Crystal, Space group, Method, Remark, Static k value
MgZn4SeTe4, Imm2, DFT-PBEsol, -, 11
Hf2ZrS6, Cm, DFT-PBEsol, doubtful, 37